compound, space group, system, functional, lattice parameter a [Å], c lattice constant [Å], mean dopant–neighbour distance over the 4 closest atoms [Å], change in average atomic volume [%]
MgCd4ZnTe6, P3m1, "Ag substituting for Cd (site 3 of 4), 1 in 12", DFT (r2SCAN), 4.543, 22.60, 2.769, -0.700